When Pd3Zn2 (P4/mmm) is calculated with r2SCAN, the ρλ product along the least favorable axis is 12.3 ×10⁻¹⁶ Ω m².

We ran r2SCAN on K3ScMo3O12 (Pca21) and found that its splitting of the top two valence bands is 0.00 eV.

We ran r2SCAN on TmIrGe (Pnma) and found that its C_abs/V of a small sphere in water (400–700 nm) is 12 μm²/μm³ and its C_abs/V of a small sphere in water (700–1350 nm) is 5.2 μm²/μm³.

We ran r2SCAN+rVV10 on K2MnZr2S6 (C2/m) and found that its K 3p PDOS per atom integrated over occupied states is 6.0, its centroid of the occupied K 3p PDOS (E_VBM = 0) is -13.71 eV, its Mn 3d PDOS per atom integrated over occupied states is 5.3, its centroid of the occupied Mn 3d PDOS (E_VBM = 0) is -2.53 eV, its Zr 4d PDOS per atom integrated over occupied states is 2.6 and its S 3p PDOS per atom integrated over occupied states is 4.9.

We ran r2SCAN on Hg2IrF8 (C2/m) and found that its electron density-of-states effective mass is 9.3 m_0, its effective DOS Nc (T = 300 K) is 7.1e+20 cm⁻³, its energy distance to the next-lowest conduction band with the same spin orientation is 0.46 eV, its absolute energy difference between the majority- and minority-spin conduction band edges is 0.43 eV, its effective hole mass is 12 m_0 and its valence-band density-of-states effective mass is 8.3 m_0.

We ran r2SCAN+rVV10 on CuMg3Cl8 (C2/m) and found that its computed band gap is 0.85 eV.

When HgAl2GeI8 (C2/m) is calculated with r2SCAN+rVV10, the Hg 5d PDOS per atom integrated over occupied states is 10, the centroid of the occupied Hg 5d PDOS (E_VBM = 0) is -4.18 eV, the Al 3p PDOS per atom integrated over occupied states is 1.7, the Ge 4s PDOS per atom integrated over occupied states is 2.0, the centroid of the occupied Ge 4s PDOS (E_VBM = 0) is -7.14 eV and the Ge 4p PDOS per atom integrated over occupied states is 1.8.

When C10H8Cl3NOS (P-1) is calculated with r2SCAN+rVV10, the C 2p PDOS per atom integrated over occupied states is 2.7, the centroid of the occupied C 2p PDOS (E_VBM = 0) is -5.04 eV, the H 1s PDOS per atom integrated over occupied states is 0.7, the centroid of the occupied H 1s PDOS (E_VBM = 0) is -5.60 eV, the O 2p PDOS per atom integrated over occupied states is 4.6 and the centroid of the occupied O 2p PDOS (E_VBM = 0) is -3.30 eV.

We ran r2SCAN on ScCo4Al3 (P4/mmm) and found that its distance between the nearest cobalt and aluminum atoms is 2.48 Å and its distance between the nearest scandium and cobalt atoms is 2.57 Å.

When MnV4S8 (C2/m) is calculated with HSE06, the computed smallest direct band-gap energy Eg,dir is 1.10 eV.

When Na3Mg2PaTe6 (C2/m) is calculated with HSE06, the computed smallest direct band-gap energy Eg,dir is 2.14 eV, the computed band gap with SOC is 1.83 eV and the computed direct gap Eg,dir with spin-orbit coupling included is 1.87 eV.

When C6H11Cd2Cl5N2O3 (P-1) is calculated with r2SCAN+rVV10, the distance between the nearest cadmium and chlorine atoms is 2.53 Å.